## amorphous InGaZnO4, O atom (bonded to 2 In, 1 Ga and 1 Zn; 3.68 Å from the defect) at interstitial H (charge -1; as H on metal; nearest metals Zn at 1.7 Å, Zn at 1.7 Å, Zn at 2.6 Å, Zn at 2.8 Å and Zn at 3.3 Å)
HSE06 on r2SCAN geometries results
remark: such values missed their lab check; a learned potential made the glass; usually not the lowest form at this charge; includes a lasting rearrangement of the glass
¹⁷O QCC (C_Q): -1.82 MHz

## bixbyite indium sesquioxide (Ia-3, no. 206), Si–O defect pair (Si_In–O_i), charge +2, spin 1/2, on the In site with 6 O at a mean 2.19 Å, about C1 symmetry, nucleus: O with 1 Si at 1.77 Å and 2 In at 2.21 to 2.25 Å, 2.36 Å from the atom with the most spin
PBEsol on HSE06 geometries results
remark: the sign means little, as η is near 1
eQV_zz/h at the ¹⁷O nucleus: -2.72 MHz

## gas-phase reaction SiF3(NEtMe) → SiF3(NHMe) + C2H4
transition-state theory on CCSD(T)//PBE0-D3(BJ) results
remark: not checked against measurements
log10 of the first-order rate coefficient at the high-pressure limit, in s⁻¹, at 200 °C: -21.4
log10 of the first-order rate coefficient at the high-pressure limit, in s⁻¹, at 300 °C: -15.3
log10 of the first-order rate coefficient at the high-pressure limit, in s⁻¹, at 400 °C: -10.9

## reaction Ru(acac)3* → Ru(acac)2* + acac* on Ru(0001) precovered with 0.6 acac per nm², 1.59 nm² cell, acac: acetylacetonate
harmonic transition-state theory on rev-vdW-DF2 results
remark: this method missed its lab check on clean surfaces' barriers; the barrier may be too high, as the path starts above the reactants' lowest state; DFT didn't follow the whole path; may be too fast, as any rise to the separated fragments isn't counted
log10 of the forward rate constant in s⁻¹ at 200 °C: 0.4
log10 of the forward rate constant in s⁻¹ at 300 °C: 2.5
log10 of the forward rate constant in s⁻¹ at 400 °C: 4.1

## unsupported (111) nanosheet comprising 4 cationic layers of orthorhombic Pca21-Hf0.5Zr0.5O2, c-axis polarization, alternating hafnium and zirconium planes, uptake of 1 OH⁻ per 45 Å² on the positive face and as many H⁺ on the negative face
r2SCAN+rVV10 results
remark: not checked against measurements
interlayer spacing between cation layers 1 and 2 (numbered from the positively polarized surface): 2.960 angstrom
interlayer spacing between cation layers 2 and 3 (numbered from the positively polarized surface): 2.946 angstrom
interlayer spacing between cation layers 3 and 4 (numbered from the positively polarized surface): 2.936 angstrom

## m-hafnium dioxide, Y-for-Hf substitution, charge +1, spin 1, about C1 symmetry, nucleus: Y with 7 O at 2.17 to 2.36 Å, part of the defect, 2.36 Å from the atom with the most spin
HSE06 results
remark: a lower, rearranged state exists; the isotropic part lacks core polarization
⁸⁹Y principal hyperfine coupling constant (smallest in magnitude): 0.18 MHz
⁸⁹Y principal hyperfine coupling constant (intermediate in magnitude): 0.40 MHz
largest-magnitude principal value of the ⁸⁹Y hyperfine tensor: -2.24 MHz

## reaction Si2H6* → 2 SiH3* on Si-terminated C54-TiSi2(111) precovered with 4.4 CH3CH(CH3)O per nm², 1.36 nm² surface supercell
RPBE//rev-vdW-DF2 results
remark: the surface itself rearranges; an adsorbed state may be short-lived; the layer has a lower arrangement that the search missed; counts from the reactant's rearranged layer; the top may be too high, as its layer is in a higher form than the reactant's; the search may have missed a lower arrangement of the layer; only an estimate, as no saddle converged
reverse activation barrier from the separately adsorbed products: 0.22 eV

## cubic silicon carbide (SiC) (F-43m, no. 216), slip by 1/6[11-2] on (111), slip between the narrowly spaced planes (glide set), biaxial in-plane strain of +2%
HSE06 on r2SCAN geometries results
remark: not checked against measurements
unstable stacking-fault energy, relaxed only along the normal: 2816 mJ/m²
generalized stacking fault energy (GSFE) at the end of the slip path, relaxed only normal to the fault plane: 26.9 mJ/m²

## short-circuited Ru(0001)/Hf0.5Zr0.5O2(111)/Ru(0001) capacitor with a polar Pca2_1 film, 6 cation planes thick, ordered alloy, hcp Ru strained to fit the film, abrupt single-domain model, polarization counted from cubic fluorite, with 1 O removed for each outermost cation at its top interface
LDA on r2SCAN+rVV10 geometries results
remark: not checked against measurements; such voltages were far off in lab checks, mostly with the wrong sign
(φn^top − φn^bottom)/e at zero displacement field: -0.29 V

## an extra Cl atom in amorphous Ru50Ta50, mean over cells
r²SCAN results
remark: not checked against measurements; a site's energy may be too low, if the glass itself settled; an unconverged hop may be higher; a learned potential made the glass
zero-point correction to the activation energy of diffusion: 0.00 eV

## NH2/NH3-terminated AlN(0001), with NH2 on 3/4 and NH3 on 1/4 of the topmost Al atoms, reaction N-H* + HfCp2Cl2 → N-Hf(C5H5)2Cl* + HCl (HfCp2Cl2 = dichlorobis(cyclopentadienyl)hafnium), at a gas pressure of 10 Pa, in a 1.00 nm² simulation cell
transition-state theory on rev-vdW-DF2//r2SCAN+rVV10 results
remark: this method missed its lab check on sticking probabilities; a higher saddle may lie on the way; an upper limit; crowded by its periodic images; the polar slab has an unscreened field
lg(r_net / s⁻¹) per site, competing pathways excluded, T = 150 °C: -16.7
lg(r_net / s⁻¹) per site, competing pathways excluded, T = 250 °C: -13.4
lg(r_net / s⁻¹) per site, competing pathways excluded, T = 350 °C: -11.2
lg(r_net / s⁻¹) per site, competing pathways excluded, T = 450 °C: -9.7

## non-crystalline In–Ga–Zn oxide with [In]:[Ga]:[Zn] = 2:1:1, O atom (bonded to 3 In and 1 Ga at 2.07 to 2.20 Å), quenched structure 6, no defects
LAK on r2SCAN geometries results
remark: such values missed their lab check; a learned potential made the glass
¹⁷O QCC (C_Q): 3.04 MHz

## amorphous Ga-Zn-O with Ga:Zn = 1:1, Zn atom (with a share of the trapped electrons; neighbours O at 1.99, 2.02 and 2.02 Å; nearest metal Ga at 2.62 Å; 1.97 Å from the defect) at an O vacancy holding one H (charge -1; as H on metal; the missing O was bonded to 1 Ga and 3 Zn; nearest metals Ga at 1.5 Å, Zn at 1.7 Å, Zn at 1.8 Å, Zn at 2.0 Å and Ga at 3.3 Å)
HSE06 on r2SCAN geometries results
remark: such values missed their lab check; a learned potential made the glass; metals trap two of the electrons, and in HSE06 such forms are almost never as stable as charge +1
⁶⁷Zn NMR quadrupolar coupling parameter C_Q: 20.9 MHz
quadrupolar asymmetry parameter ηQ: 0.48

## rutile stannic oxide (P42/mnm, no. 136), Sc-for-Sn substitution, defect charge -1, conc. 1E20 cm-3, w/o free-carrier scattering, directional avg.
r2SCAN + T-matrix and Boltzmann transport results
remark: this method missed its lab check on dopants that give free carriers; the defect's scattering is probably a little low
drop in κ_lat at room temperature: 11 %
1/κ_defective − 1/κ_pristine at room temperature: 2.6 m K/kW

## gas-phase reaction HfCp2(OH)2 → HfCp2(OH) + OH
ωB97M(2)//PBE0-D3(BJ) results
remark: not checked against measurements
bond dissociation enthalpy (BDE) at 298 K: 471.4 kJ/mol

## splitting of adsorbed N2 into 2 adsorbed nitrogen atoms on the iridium (111) surface carrying 7.8 NH species per square nanometer, 1.03 nm² surface supercell
harmonic transition-state theory on optB88-vdW//rev-vdW-DF2 results
remark: the same calculation in rev-vdW-DF2 missed its lab check on clean surfaces' barriers; the layer rearranges into a higher form than its reference, and a lower one may exist
log10 of the forward rate constant in s⁻¹ at 200 °C: -25.9
log10 of the forward rate constant in s⁻¹ at 300 °C: -19.2
log10 of the forward rate constant in s⁻¹ at 400 °C: -14.6
log10 of the site-normalized backward rate constant in s⁻¹ at unit coverages, 300 °C: -2.5
log10(sr) at 300 °C, with sr the reactive sticking coefficient without blocking by the layer: -31.8

## P substituting for Si at the coincidence interface of B20 CoSi(001) with Ti-terminated TiN(111), solute replacing Si, d = 1.1 Å from the interface plane, solute density 1/1.15 nm⁻², coincidence cell 6:15, twist 0°, ε(TiN) = 1.5%, -2.4%
r²SCAN results
remark: not checked against measurements; an idealized interface, with no sites tried inside the TiN; the host has moments that may be an artifact; the interface was relaxed in a higher electronic state
impurity segregation energy with respect to a substitutional lattice site in bulk CoSi (negative if bound): -0.64 eV

## HfO2:Sn (Pca2₁, Sn on 12.5% of cation sites), fully relaxed, single Hf28Sn4O64 SQS
r2SCAN+rVV10 results
remark: not checked against measurements
isotropic aggregate bulk modulus, (KV + KR)/2: 198 GPa
GH: 114 GPa

## the second transition state in the aqueous cleavage of the In-P bond of In(OH)2(H2O)-PH2 (a cluster model of InP) by HF, no further explicit waters, etchant at 1 mol/L, a path on which the metal first binds the new group; at this point: In-F forms and H transfer
ωB97M-V/SMD//B3LYP-D4 results
bond order (Wiberg) of the In–P linkage to the departing fragment: 0.60
intrinsic atomic orbital partial charge on the central indium atom: 1.52 e
IAO charge on the leaving P: 0.26 e
bond order (Wiberg) of the nascent In–F bond: 0.10

## β-Si3N4 (P63/m), Sb on Si's site, charge -1, Sb relaxed off the site, like an interstitial beside a vacancy, no free-carrier scattering, 1e20 defects/cm³
r2SCAN + T-matrix and Boltzmann transport results
remark: this method missed its lab check on dopants that give free carriers; the defect's scattering is probably a little low; this method makes the pure crystal's conductivity far too high
average phonon-defect scattering rate at 2 THz due to force-constant changes only: 1.1 ns⁻¹
average phonon-defect scattering rate at 3 THz due to force-constant changes only: 16 ns⁻¹
average phonon-defect scattering rate at 4 THz due to force-constant changes only: 18 ns⁻¹
average phonon-defect scattering rate at 6 THz due to force-constant changes only: 190 ns⁻¹
average phonon-defect scattering rate at 8 THz due to force-constant changes only: 170 ns⁻¹
average phonon-defect scattering rate at 12 THz due to force-constant changes only: 150 ns⁻¹

## hexagonal osmium (Os) (P63/mmc, no. 194), free-standing 0.86 nm thick (0001) film, 4 monolayers
RPBE on rescaled r2SCAN geometries results
Fermi-level DOS per atom: 0.786 states/(eV atom)

## interstitial C near the interface of SiO2 on 4H-SiC(11-20), 4.7 Å into the amorphous SiO2 from interface 1, bonded to 2 O + 1 Si at charge +2, bonded to 1 O + 2 Si at charge -2
r²SCAN results
remark: one site in one model; a metastable level in HSE06; includes a wider rearrangement of the stack; the defect moves or rebonds away from this site; not converged with the cell's size; the same calculation in HSE06 missed its lab check
+2/+1 trap level above the valence band edge of 4H-SiC: 1.72 eV
+1/0 trap level above the valence band edge of 4H-SiC: 0.32 eV

## surface dissociation step CH3CH(CH3)NCCHN* + * → CH3C(CH3)NCCHN* + H* on Al/Co-terminated CoAl(110)
harmonic transition-state theory on RPBE//rev-vdW-DF2 results
log10 of the forward rate constant in s⁻¹ at 200 °C: 3.9
log10 of the forward rate constant in s⁻¹ at 300 °C: 5.5
log10 of the forward rate constant in s⁻¹ at 400 °C: 6.6
log10 of the site-normalized backward rate constant in s⁻¹ at unit coverages, 300 °C: -1.0

## silicon (Si), Zn–Zn defect pair (Zn_Si–Zn_Si), charge 0, spin 1, about D3d symmetry, nucleus: Si with 3 Si at 2.34 to 2.36 Å and 1 Zn at 2.38 Å, with the most spin, mean of 6 alike
PBEsol on HSE06 geometries results
remark: the ground state is unsure; probably depends on the cell's size; the isotropic part lacks core polarization
Si-29 contact hyperfine constant: -13.6 MHz
axial component b of the ²⁹Si hyperfine tensor (A∥ = a + 2b): -5.70 MHz

## cubic SnNi2Mg (Fm-3m, no. 225), r2SCAN-relaxed structure
GGA-PBEsol results
product of bulk resistivity and electron mean free path, ρ₀λ, for constant mean free path: 8.17 ×10⁻¹⁶ Ω m²

## α-cristobalite SiO2(101) with 4.9 single silanols per nm², Cl atom (in Cl2H2HfN; bonded to Hf; one of 2 alike) of the adsorbed product of the step O-HfCl3* + NH3 → O-HfCl2(NH2)* + HCl (earlier: HfCl4 binds at O-H and loses Cl as HCl), coverage 0.61 per nm²
PBEsol ΔSCF on r2SCAN+rVV10 geometries results
remark: its lab check passed, but had no case like this; the product may have lower forms
Cl 2p3/2 core-level binding energy (CLBE, from the surface's pre-adsorption vacuum level, aligned to one measured peak): 204.81 eV

## an O vacancy with added H near the interface of amorphous Al2O3 on amorphous InGaZnO4, 2.4 Å into the amorphous InGaZnO4 from interface 1
r²SCAN results
remark: one site in one model; not checked against measurements
H binding energy at fixed charge state q = +1 (free-atom reference, positive = bound): 3.50 eV

## second transition state in the aqueous cleavage of the Si-H bond of Si(SiH3)2F-H (a cluster model of silicon) by OH⁻, 3 further explicit waters, etchant at 1 mol/L, associative path; at this point: Si-H breaks and 2 H transfers
B3LYP-D4/C-PCM results
r(Si–H_leaving): 2.103 angstrom
imaginary frequency magnitude: 874 cm-1

## MoOCl* → MoO* + Cl* on the Mo/N-terminated β-Mo2N(001) surface
r2SCAN+rVV10//rev-vdW-DF2 results
remark: the same calculation in rev-vdW-DF2 missed its lab check; the saddle has no imaginary mode on a rigid slab
barrier height from the adsorbed reactant to the transition state: 1.21 eV

## Ruddlesden-Popper phase Ba3Ti2O7, (001) film at 0% biaxial strain, space group Fmm2
GGA-PBEsol results
remark: not checked against measurements
lowest optical phonon frequency at q = 0 (24-atom cell, no non-analytic correction): 76 cm-1
ω_max(Γ) (optical modes, 24-atom cell, no LO-TO splitting): 741 cm-1

## tetragonal (P42/nmc) Hf0.5Zr0.5O2 with Gd on 12.5% of the cation sites and Nb on 12.5% of the cation sites, stress-free, one quasi-random Hf12Zr12Gd4Nb4O64 cell
r2SCAN+rVV10 results
effective coordination number around Nb: 4.3
mean Nb bond length: 1.916 angstrom
effective coordination number around O: 3.1
mean O bond length: 2.127 angstrom

## CoSi2 (Fm-3m), free-standing 0.71 nm thick (100) film, 5 atomic layers, both faces Si-terminated, with 7.1 H atoms/nm² adsorbed in an ordered layer on the top face, 300 K, current along [011], by projection on atomic spheres
r²SCAN results
G_ads/G_total (ballistic, adsorbed H): 0.5 %
fraction of the ballistic conductance carried by layer 1 from the top (Si): 12.1 %
fraction of the ballistic conductance carried by layer 2 from the top (Co): 29.0 %
fraction of the ballistic conductance carried by layer 3 from the top (Si): 6.3 %
fraction of the ballistic conductance carried by layer 4 from the top (Co): 33.9 %
fraction of the ballistic conductance carried by layer 5 from the top (Si): 18.2 %